Calculated properties

DFT (PBEsol) gives LuAlSn [P-6m2] a lowest optical phonon at the zone centre (negative if imaginary) of 72.97 cm⁻¹.
DFT (PBEsol) gives RuNb$_{2}$ [I4/mcm] a lowest optical phonon at the zone centre (negative if imaginary) of 77.20 cm⁻¹.
r2SCAN meta-GGA predicts that SnNi$_{3}$N [Pm-3m] (under biaxial strain of +3% in the (111) plane) has a lowest optical phonon at the zone centre (negative if imaginary) of -79.10 cm⁻¹.
DFT-LDA predicts that CuNiSn4 [R-3m] has a lowest optical phonon at the zone centre (negative if imaginary) of 67.03 cm⁻¹.
r2SCAN meta-GGA gives strontium nitride [R-3c] a lowest optical phonon at the zone centre (negative if imaginary) of 89.40 cm⁻¹, a mean lattice thermal conductivity at 300 K of 4.044 W/(m K), a lattice thermal conductivity across the c axis at 300 K of 3.837 W/(m K), a lattice thermal conductivity along the c axis at 300 K of 4.458 W/(m K) and a mean lattice thermal conductivity at 300 K with a single isotope of each element of 4.052 W/(m K).
r2SCAN meta-GGA gives Li$_{2}$ThSr$_{2}$Se$_{5}$ [C2/m] a lowest optical phonon at the zone centre (negative if imaginary) of 56.25 cm⁻¹, a mean electronic relative permittivity of 5.430 and a long-wavelength refractive index (mean over directions) of 2.330.
EAM (force field) predicts that χ-Co$_{3}$W has a lowest optical phonon at the zone centre (negative if imaginary) of -90.01 cm⁻¹.
DFT (PBEsol) predicts that TiCs$_{2}$Se$_{3}$ [Cmcm] (at the lattice parameters of Cs$_{2}$ZrSe$_{3}$) has a lowest optical phonon at the zone centre (negative if imaginary) of 22.78 cm⁻¹.
PET-OMat-S (machine-learned potential) predicts that Zn$_{6}$Zr$_{2}$Sc [P6/mmm] has a lowest optical phonon at the zone centre (negative if imaginary) of 98.30 cm⁻¹.
MACE-MPA-0 (machine-learned potential) gives AgNa$_{2}$AsO$_{4}$ [I-4] a lowest optical phonon at the zone centre (negative if imaginary) of -50.46 cm⁻¹.
HSE06 hybrid DFT predicts that LaYSi$_{2}$ [Amm2] has a lowest optical phonon at the zone centre (negative if imaginary) of 135.3 cm⁻¹.
PET-OMat-S (machine-learned potential) gives AgPd$_{5}$S [P4/mmm] a lowest optical phonon at the zone centre (negative if imaginary) of 69.41 cm⁻¹.
r2SCAN meta-GGA gives barium pernitride [C2/c] (at the lattice parameters of RaN$_{2}$) a lowest optical phonon at the zone centre (negative if imaginary) of 70.84 cm⁻¹.
DFT (PBEsol) gives AlGa$_{2}$NP$_{2}$ [Imm2] (under 4 GPa pressure) a lowest optical phonon at the zone centre (negative if imaginary) of 85.41 cm⁻¹, a mean lattice thermal conductivity at 300 K of 32.69 W/(m K) and a mean lattice thermal conductivity at 300 K with a single isotope of each element of 33.51 W/(m K).
SevenNet-0+D3(BJ) (machine-learned potential) predicts that InNa$_{3}$P$_{2}$O$_{8}$ [C2/m] has a lowest optical phonon at the zone centre (negative if imaginary) of 42.00 cm⁻¹.
SevenNet-0+D3(BJ) (machine-learned potential) predicts that high-temperature tetragonal niobium oxyphosphate (under biaxial strain of +1.6% in the (100) plane) has a lowest optical phonon at the zone centre (negative if imaginary) of 25.39 cm⁻¹.